| Compound | Space group | Method | ΔEf [eV atom⁻¹] | observed |
|---|---|---|---|---|
| PbZr2O6 | Pc | r2SCAN | -2.78 | - |
| Pb3Sc4O12 | R3 | r2SCAN | -2.43 | - |
| CsNdSe2 | P63/mmc | r2SCAN+rVV10 | -2.03 | - |
| EuZr6WO16 | I-4m2 | r2SCAN | -3.44 | - |
| wurtzite-derived Zn2PN3 | - | r2SCAN | -0.54 | - |
| Pt10Au3Zn3 | P4/mmm | r2SCAN | -0.26 | - |
| TiS | P-6m2 | r2SCAN | -1.65 | TiS (P63/mmc): formation enthalpy -65 kcal/mol (298 K) |
| K2Na4Sr12O15 | I4/mmm | r2SCAN+rVV10 | -2.54 | - |
| Sc2GeS | R-3m | r2SCAN | -1.52 | - |
| CuAlSn2As4 | I-42m | r2SCAN | -0.23 | - |
| Zr11C8 | P2/m | r2SCAN | -0.80 | - |
| GdAg12Cd5AlSn5Te12Se12 | C2 | r2SCAN+rVV10 | -0.37 | - |
| AgMo6Te6 | C2/m | r2SCAN+rVV10 | -0.24 | - |
| Ti3W2NiCu3 | I4mm | r2SCAN | -0.18 | - |
| AlTi15O32 | C2 | r2SCAN+U | -3.24 | - |
| Si2O3Cl2 | C2 | r2SCAN+rVV10 | -2.47 | - |
| BiSc3S6 | P21/m | r2SCAN | -1.71 | - |
| MgZnBe2Te4 | P21 | r2SCAN+rVV10 | -0.59 | - |
| LiBiO3 | R-3 | HSE06 | -1.13 | - |
| Ti8C7 | P-1 | r2SCAN | -0.99 | - |
| LaYO2(CN2) | P21/m | r2SCAN+rVV10 | -2.40 | - |
| Ru2O3 | R-3c | HSE06 | -0.90 | - |
| Y3Th5Co5Si9 | Amm2 | r2SCAN | -0.62 | - |
| Na2SnGeP2 | Pmn21 | r2SCAN+rVV10 | -0.36 | - |
| MoGa31Sn7Sb16Te8Se | Cm | r2SCAN+rVV10 | -0.15 | - |
| DyCoSn | Pnma | r2SCAN | -0.51 | - |
| Mg12O11(O2) | Cmme | r2SCAN | -2.78 | - |
| RbCr3O5 | P21/m | r2SCAN | -2.28 | - |
| GaAl3Sb2As2 | P-4m2 | r2SCAN+rVV10 | -0.39 | - |
| Hf2N3H2 | R-3m | r2SCAN+D4 | -1.30 | - |
| CsScZr2N4 | P63/mmc | r2SCAN+rVV10 | -1.69 | - |
| TlLa11Nb4O28 | P1 | HSE06 | -3.23 | - |